Simulation summary

Formula & Space group & System & Functional & Remark & ΔE relative to the Cm ordered structure (29% unlike pairs) [meV per atom] \\
\hline
Sc2InGaO6 & Cm & Cm order with 57% unlike pairs & DFT-HSE06 & doubtful: it includes the strain energy of another functional's geometry & -32.32 \\